First-principles data

Crystal & Space group & System & Functional & Remark & Formation energy from the elements [eV per atom] & experiment \\
\hline
CoNi2Pt3 & No. 10 & - & PBE & doubtful: it includes the strain energy of another functional's geometry & -0.08 & - \\
Hf2PbC & P63/mmc & - & MACE-MPA-0 (machine-learned potential) & - & -0.68 & - \\
Bi3Te2S & P-3m1 & - & PBE+D3(BJ) & - & -0.23 & - \\
Co2PbV & No. 225 & - & WC & doubtful: it includes the strain energy of another functional's geometry & 0.34 & - \\
Ru3Si2Y & No. 191 & - & vdW-DF-cx & - & -0.62 & - \\
Al3AsBi3In & No. 8 & - & SCAN & doubtful: it includes the strain energy of another functional's geometry & -0.09 & - \\
Ge4S7Sn3 & No. 12 & - & optB86b-vdW & doubtful: it includes the strain energy of another functional's geometry & -0.47 & - \\
GeO7Sc2Si & No. 8 & - & PBEsol & - & -2.93 & - \\
As3GaIn2 & No. 44 & - & r²SCAN & doubtful: it includes the strain energy of another functional's geometry & -0.39 & - \\
CsCl-type AgZn & - & - & PBE & doubtful: it includes the strain energy of another functional's geometry & -0.03 & formation enthalpy = -6.27 kJ/mol (β-brass (B2), 298 K) \\
BNb4PS2 & No. 164 & - & SevenNet-l3i5 (machine-learned potential) & - & -0.85 & - \\
Co2FeSn3 & No. 65 & - & PBE & doubtful & 0.06 & - \\
HfO6Pb2Ti & No. 25 & - & r²SCAN & doubtful: it includes the strain energy of another functional's geometry & -2.72 & - \\
Al4IrNiRh2 & No. 25 & - & r²SCAN & doubtful: it includes the strain energy of another functional's geometry & -1.00 & - \\
NbO8V2W & No. 44 & - & r²SCAN & doubtful: it includes the strain energy of another functional's geometry & -2.64 & - \\
ordered In0.5Al0.5N & No. 156 & - & PET-MAD-S 1.6 (machine-learned potential) & - & -0.77 & - \\
Ba2O6TaTi & No. 123 & - & SevenNet-l3i5 (machine-learned potential) & - & -3.01 & - \\
kyanite (Al2O5Si) & - & - & PBE+D3 & - & -2.95 & formation enthalpy = -2594 kJ/mol, or -3.3607 eV/atom (kyanite, 298 K) \\
LiMn2Te4 & Fd-3m & spins ferromagnetic & r²SCAN & doubtful: it includes the strain energy of another functional's geometry & -0.57 & - \\
Cd3HgSe2Te2 & P3m1 & - & PBE+D3(BJ) & doubtful: it includes the strain energy of another functional's geometry & -0.34 & - \\
Br2Pb & - & sheet & PET-OMat-S (machine-learned potential) & - & -1.08 & - \\
CoMnNi5Pt & No. 47 & - & LDA & doubtful: it includes the strain energy of another functional's geometry & 0.01 & - \\
CdGeI4 & - & sheet & PBEsol & - & -0.66 & - \\
Al3La2O9Ti & No. 65 & - & MACE-MPA-0 (machine-learned potential) & - & -3.10 & - \\